r²SCAN+rVV10 predicts that the reaction HfCp(NMe2)3 → Hf(C5H5)(NMe2)2* + NMe2* (HfCp(NMe2)3 = (cyclopentadienyl)tris(dimethylamido)hafnium) at a full inhibitor layer of C6H6 (bound by C6H6 → C6H6*; 2.5 per nm²) on pristine Ru(0001) (1.57 nm² cell) (remark: includes a rearrangement of the surface; the inhibitors move aside, over an unknown barrier) has a reacting Hf-N distance at the transition state of 3.60 Å and a reacting N-Ru distance at the transition state of 2.06 Å.
r²SCAN+rVV10 gives the reaction [C6H6N]* + Hf(OtBu)4 → OtBu* + [C6H6N]Hf(OtBu)3 (Hf(OtBu)4 = tetrakis(tert-butoxo)hafnium) at a full inhibitor layer of aniline (bound by aniline → C6H6N* + ½ H2; 5.4 per nm²) on pristine Cu(111) (1.48 nm² cell) (remark: a surface atom is drawn up, over an unknown barrier; an inhibitor lifts off the surface, over an unknown barrier; an unconfirmed saddle) a reacting Hf-N distance at the transition state of 2.17 Å, a reacting Hf-O distance at the transition state of 3.61 Å, a reacting O-Cu distance at the transition state of 1.84 Å and a reacting N-Cu distance at the transition state of 1.95 Å.
r²SCAN+rVV10 predicts that the reaction [C2H2N3]* + HfCp(NMe2)3 → NMe2* + [C2H2N3]Hf(C5H5)(NMe2)2 (HfCp(NMe2)3 = (cyclopentadienyl)tris(dimethylamido)hafnium) at a full inhibitor layer of 1,2,4-triazole (bound by triazole + NH2* → C2H2N3* + NH3; 3.4 per nm²), less one molecule per cell, on NH2/NH-terminated amorphous Si3N4 (4.3 NH2/nm², 4.3 NH/nm²) (1.16 nm² cell) (remark: one patch of a glass that a learned potential made; the slab has a lower form) has a shorter of the two Hf-N distances involved in the reaction at the transition state of 2.57 Å, a longer of the two reacting Hf-N distances at the TS of 2.93 Å, a shorter of the two N-Si distances involved in the reaction at the transition state of 1.91 Å and a longer of the two reacting N-Si distances at the TS of 2.47 Å.